{"compound": "Ti3Mg5", "space_group": "Pmmm", "method": "DFT (r2SCAN)", "lowest optical phonon at the zone centre (negative if imaginary) [cm⁻¹]": 144.9}
{"compound": "trigonal ordered Sc₀.₂₅Al₀.₇₅N", "space_group": "P3m1", "system": "(0001) biaxial strain, ε = +1%", "method": "DFT (r2SCAN)", "lowest optical phonon at the zone centre (negative if imaginary) [cm⁻¹]": 128.9, "mean lattice thermal conductivity at 300 K [W/(m K)]": 88.78, "lattice thermal conductivity across the c axis at 300 K [W/(m K)]": 112.0, "lattice thermal conductivity along the c axis at 300 K [W/(m K)]": 42.35, "mean lattice thermal conductivity at 300 K with a single isotope of each element [W/(m K)]": 88.84}
{"compound": "In6NP4As", "space_group": "P3m1", "system": "at 0.5 GPa", "method": "DFT (r2SCAN)", "lowest optical phonon at the zone centre (negative if imaginary) [cm⁻¹]": 32.11}
{"compound": "rhombohedral Au₃TaSSe₃", "space_group": "R3m", "method": "r2SCAN+D3(BJ)-ATM", "lowest optical phonon at the zone centre (negative if imaginary) [cm⁻¹]": 22.46}
{"compound": "Sb2Se2Te", "space_group": "R3m", "system": "+2.4% uniaxial strain along [1-100]", "method": "r2SCAN+D3(BJ)", "lowest optical phonon at the zone centre (negative if imaginary) [cm⁻¹]": 41.74}
{"compound": "NaO2Cl", "space_group": "C2/c", "method": "DFT (r2SCAN)", "lowest optical phonon at the zone centre (negative if imaginary) [cm⁻¹]": 78.87, "mean electronic relative permittivity": 2.547, "long-wavelength refractive index (mean over directions)": 1.596}
{"compound": "rhombohedral intermetallic Hf₂VMo₂", "space_group": "R-3m", "system": "+1.2% axial strain in the [11-20] direction", "method": "DFT (PBEsol)", "lowest optical phonon at the zone centre (negative if imaginary) [cm⁻¹]": 123.2}
{"compound": "tetragonal scandium zirconium tantalum oxide (ScZrTaO₆)", "space_group": "P4₂nm", "method": "DFT (r2SCAN)", "lowest optical phonon at the zone centre (negative if imaginary) [cm⁻¹]": 64.96}